DFT results

CaMnB2O5 (P21/c) / r2SCAN+U / bulk modulus K 105 GPa
ScTi4In5 (P4/mmm) / DFT-r2SCAN / bulk modulus K 92 GPa
Ti10Si3As3 (P-62m) / DFT-r2SCAN / bulk modulus K 142 GPa
C10H12Cl2N2Si (C2/c) / r2SCAN+rVV10 / bulk modulus K 13 GPa
Sc4Ni5Al (P4/mmm) / DFT-r2SCAN / bulk modulus K 124 GPa
YGaIrO6 (P-31c) / DFT-r2SCAN / bulk modulus K 163 GPa
Ba2MnNbO6 (C2/c) / r2SCAN+U / bulk modulus K 143 GPa
SnSbF5 (Pbcm) / r2SCAN+rVV10 / bulk modulus K 27 GPa
SrCo2In9 (P6/mmm) / DFT-r2SCAN / bulk modulus K 64 GPa
Na3Mn2SbO6 (C2/m) / r2SCAN+U / bulk modulus K 101 GPa
ordered Cr3Ga0.5Al0.5 (Pm-3) / DFT-r2SCAN / bulk modulus K 90 GPa
YIn(PO4)2 (I-4m2) / DFT-r2SCAN / bulk modulus K 152 GPa
Sc4Ru7As6 (Im-3m) / DFT-r2SCAN / bulk modulus K 183 GPa
Y6As3P2S (C2/m) / DFT-r2SCAN / bulk modulus K 87 GPa
CsCl-type ScRu / DFT-r2SCAN / bulk modulus K 152 GPa
Sc4C7 (P21/c) / DFT-r2SCAN / bulk modulus K 139 GPa
aragonite-type barium carbonate / DFT-r2SCAN / bulk modulus K 54 GPa [experiment: bulk modulus 50 GPa (witherite, isothermal, pressure derivative assumed 4, DAC compression)]
Ho6CoBi2 (P-62m) / r2SCAN+rVV10 / bulk modulus K 64 GPa
ZnNi4O8 (R-3m) / r2SCAN+U / bulk modulus K 126 GPa
AlCrS3 (Cmc21) / r2SCAN+rVV10 / bulk modulus K 46 GPa
ZrGe (zirconium monogermanide) (Pnma) / DFT-r2SCAN / bulk modulus K 132 GPa
BaIrAl4 (Pmma) / DFT-r2SCAN / bulk modulus K 61 GPa
Sc3Zr2NbN6 (C2/m) / DFT-r2SCAN / bulk modulus K 246 GPa
BaCrCoP2 (I-4m2) / DFT-r2SCAN / bulk modulus K 64 GPa